r2SCANh predicts that KNbS5 (P21/c) has a ΔH$_f$ of -0.96 eV/atom.